Computed values

Formula & Symmetry & System & Functional & Result \\
\hline
Ga3AlP2SbAs & P1 & at 1 GPa & GFN1-xTB (tight binding) & V/N 23 A^3/atom \\
K2TlInSb2 & Cm & - & mBEEF & enthalpy of formation -0.4 eV per atom \\
Cd2InVAs4 & I-4 & -0.75% biaxial strain in the (001) plane & r2SCAN meta-GGA & lattice strain Δd/d_0 of the (001) planes 1.054 % \\
HfPbO4 & Cmmm & - & HSE06 hybrid DFT & ρ 9.506 g cm⁻³; mean nearest-neighbour distance 2.091 Å; a 6.925 Å; unit cell dimension b 6.946 Å; unit-cell parameter c 3.266 Å; average of the 6 shortest interatomic distances from the Pb site 2.155 Å \\